compound; symmetry; system; theory; calculated E_gap [eV]
ordered Sb2.5P3As0.5Ga; R3m, rhombohedral; at the lattice parameters of In5Ga2P6As; DFT (PBEsol); 0.00
Zr6GeSb2; P-62c, hexagonal; -; r2SCAN meta-GGA; 0.00
Cr5V; Cmmm, orthorhombic; -; r2SCAN meta-GGA; 0.00
NiRu5W2; Amm2, orthorhombic; (001) in-plane biaxial strain of -2%; HSE06 hybrid DFT; 0.00
Sn3Ge5Si6; Cm, monoclinic; -; DFT (PBEsol); 0.00
Zr4N2O5; I4cm, tetragonal; -; AM05; 2.36
C9H11NS3; P1, triclinic; -; DFT-LDA; 2.70
Al6C3N2; R-3m; -; TPSS; 0.00
C4O2S4; P21/c, monoclinic; -; rVV10; 2.40
ordered Cd0.2Hg0.2Zn0.6Se; R3m, rhombohedral; -; HSE06 hybrid DFT; 1.12
CdHfO3; I4/mcm; -; HSE06 hybrid DFT; 2.62
Pb2Sr3O7; I4/mmm, tetragonal; -; LAK; 1.00
CuLuO2; R-3m, rhombohedral; -1.6% [1-100] uniaxial strain; HSE06 hybrid DFT; 3.82
GeSb4Se7; P-3m1, trigonal; pressurized to 2 GPa; LAK; 0.19
Fe3Pt5CoNi; Pm; -; r2SCAN meta-GGA; 0.00
Mg6GeO8; Fm-3m, cubic; (001) in-plane biaxial strain of +1.6%; mTASK; 6.83